DFT results

| Compound | Case | Functional | Remark | Average Sr bond length [Å] | d_min of Sr bonds [Å] | Effective coordination number of Sr | Maximum deviation of strontium from its ideal crystallographic position [Å] | Average Hf bond length [Å] | d_min of Hf bonds [Å] |
|---|---|---|---|---|---|---|---|---|---|
| perovskite-type SrTiO3/SrHfO3 superlattice with (110) interfaces | m = 1 and n = 1 cation layers, stress σ = 0, P21 | r²SCAN+rVV10 | not checked against measurements | 2.726 | 2.517 | 9.7 | 0.11 | 2.061 | 2.039 |
| Hf-substituted Ruddlesden-Popper Sr2TiO4 (2 Hf on Ti sites per 4 f.u.) | stress-free P21/c cell, most stable atomic arrangement found | r²SCAN+rVV10 | not checked against measurements | 2.681 | 2.405 | 8.1 | 0.08 | 2.056 | 2.042 |